Calculations on Hf2N2O (C2/m) with DFT (r2SCAN) yield an electron effective mass of 1.53 m0. With r2SCAN+D3(BJ), we obtain for SrCaBi4O8 (Cm, No. 8) (remark: doubtful) a mh* (harmonic average over directions) of 1.834 m0.